Computed values

## InGaZnO4 in the amorphous phase, O atom (of a hydroxyl; neighbours Zn at 1.99 Å (which has 4 O), Zn at 2.04 Å (6 O), In at 2.15 Å (6 O); H at 1.007 Å; 1.01 Å from the defect) at interstitial H (charge +1; as a hydroxyl; nearest metals Zn at 2.3 Å, Zn at 2.3 Å, Zn at 2.6 Å, Zn at 2.6 Å and In at 2.8 Å)
LAK on r2SCAN geometries results
remark: such values missed their lab check; a learned potential made the glass
quadrupole coupling C_Q of ¹⁷O: -4.55 MHz
field-gradient asymmetry η: 0.26